1. ordered W0.5Mo0.5Si2 (space group C2/m), neutral vacant Mo site (Va_Mo), 36-atom cell: DFT (PBEsol) density of states within about 0.4 eV of the Fermi level 0.135 states/eV per atom